DFT results

compound & functional & remark & adsorption energy relative to the free atom (negative = bound) [eV] \\
\hline
a single Ru adatom on Ag(110) & RPBE & the same calculation in r2SCAN+rVV10 missed its lab check on metal adatoms; the adatom is metastable, as it's lower once it enters or rearranges the surface & -2.760 \\
single Cu adatom on a coherently strained Pt bilayer on a substrate of Ru(0001) & DFT (PBEsol) & the same calculation in r2SCAN+rVV10 missed its lab check on metal adatoms; the added element's arrangement is assumed & -3.495 \\
one adsorbed Ge atom on the bare (100) surface of TiN & RPBE & not checked against measurements; the program warned about an electronic state & -2.715 \\
Cu adatom on Cu(100), 3% biaxial tension & RPBE & the same calculation in r2SCAN+rVV10 missed its lab check on metal adatoms & -2.551 \\